Computed values

Q: What does r²SCAN+rVV10 give for Cs2OsO2Cl4 in I4/mmm, #139?
A: The density is 4.24 g/cm³, the energy above competing phases is 3 meV/atom and the cohesive energy is 3.92 eV/atom.

Task: estimate the r²SCAN+U result for TlFeCrO5 in Ima2.
Answer: density 4.68 g/cm³ and energy above competing phases 92 meV/atom

Q: What does r2SCAN give for CaMgRh4B4 in F222, #22?
A: The density is 6.19 g/cm³, the energy above competing phases is 56 meV/atom, the cohesive energy is 5.59 eV/atom and the states at Fermi level is 0.13 per eV per atom.

Q: What does r2SCAN give for FeNi6Ge in Fm-3m, #225?
A: The density is 9.09 g/cm³, the energy above competing phases is 30 meV/atom, the cohesive energy is 4.72 eV/atom and the states at Fermi level is 0.62 per eV per atom.

Q: What does PBE give for Sc3Hf3CoGa2 in P-62m?
A: The density is 8.04 g/cm³, the energy above competing phases is 27 meV/atom, the cohesive energy is 5.04 eV/atom and the states at Fermi level is 1.48 per eV per atom.

Task: estimate the r²SCAN+rVV10 result for Cu2ZnO4 in Fd-3m, #227.
Answer: density 6.08 g/cm³, energy above competing phases -24 meV/atom and cohesive energy 4.03 eV/atom

Task: estimate the r²SCAN+rVV10 result for LiAg2SbS3 in Cc, #9.
Answer: density 4.97 g/cm³, energy above competing phases 30 meV/atom and cohesive energy 3.33 eV/atom

Q: What does PBE give for La2Zn7 in Cmcm, #63?
A: The density is 6.88 g/cm³, the energy above competing phases is 54 meV/atom, the cohesive energy is 2.09 eV/atom and the states at Fermi level is 0.48 per eV per atom.

Task: estimate the r²SCAN+rVV10 result for LuAuTe2 in P3m1.
Answer: density 8.75 g/cm³, energy above competing phases 138 meV/atom and cohesive energy 4.17 eV/atom

Task: estimate the r2SCAN result for Cs3TeI in R3c, #161.
Answer: density 3.15 g/cm³, energy above competing phases 78 meV/atom and cohesive energy 2.49 eV/atom

Task: estimate the r²SCAN+U result for PbMnTc2O6 in P42mc.
Answer: density 7.82 g/cm³

Q: What does r²SCAN+rVV10 give for BaNi2Ga2 in Cmcm, #63?
A: The density is 6.39 g/cm³, the energy above competing phases is 71 meV/atom, the cohesive energy is 3.97 eV/atom and the states at Fermi level is 0.74 per eV per atom.